DFT results

With HISS, we obtain for the fluorine-on-oxygen substitutional defect in InGaZnO4 (amorphous, 270 K/ps cooling) (O site with Ga–O = 1.88 Å, In–O = 2.08, 2.36 Å and Zn–O = 2.28 Å before defect formation) (remark: a learned potential made the glass; not checked against measurements; one site in one model) a reaction energy Er for occupying the vacant O site from ½F2 (charge state going from 0 to +1, electron chemical potential at the CBM, negative if downhill) of -3.98 eV and a reaction energy Er for occupying the vacant O site from ½F2 (charge state going from +2 to +1, electron chemical potential at the CBM, negative if downhill) of -5.01 eV.